First-principles data

diffusion of the pair of substitutional As and a vacancy on Si sites along the (101) twin boundary in C54 TiSi2, with a the shortest axis and c the longest | RPBE (remark: not checked against measurements) | defect segregation energy, E_seg, from the TiSi₂ bulk to the boundary (negative for attraction): -1.12 eV